Calculated properties

r2SCAN + harmonic transition-state theory predicts that H_i migration in copper dialuminide in I4/mcm, no. 140 (over-barrier hopping only, D_min direction, lying in the (001) plane) (remark: not checked against measurements; in at least one functional the barrier is too small to resolve; rough, as the barrier is comparable to kT) has a base-10 logarithm of the diffusivity D (m²/s) at 100 °C of -13.2, a base-10 logarithm of the diffusivity D (m²/s) at 400 °C of -10.2, a base-10 logarithm of the diffusivity D (m²/s) at 800 °C of -8.8, an Arrhenius activation energy Ea of diffusion at 400 °C of 0.50 eV and a base-10 logarithm of the Arrhenius prefactor for diffusion in m²/s at 400 °C of -6.5.